Simulation summary

According to r2SCAN + SOC, Mn2YB2 (C2/c) has a m_orb(Mn) for M ∥ b of 0.013 Bohr magnetons and an orbital contribution to the Mn magnetic moment with spins oriented along [1 0 −0.47] of 0.010 Bohr magnetons.